Compound, System, Functional, Remark, Result
gas-phase proton-transfer reaction Si(CH₃)₄ + HBr → SiBr(CH₃)₃ + CH₄, -, ωB97M-V//ωB97X-D3(BJ), this method missed its lab check on activation energies, "activation enthalpy at 298 K (from separated reactants, singlet path) 134.7 kJ/mol"
MgSiO₃ glass, "one H2O molecule, at one cell's bottleneck, in a ring of 1 Mg, 4 Si and 5 O atoms, centred 1.8 Å from the nearest atom of the undisturbed glass, closest contact H to O 1.57 Å", transition-state theory on r2SCAN+rVV10, "not checked against measurements; a learned potential made the glass; bonds of the glass change; may hold only below about 10^-10 Pa; for the intact gas, which may also react with the glass; a lower path may be missing; uncertain by an order of magnitude or more; a real film may be far more permeable", "log10 of the permeability in mol/(m s Pa) (that cell's, dilute gas, 25 °C) -42.9"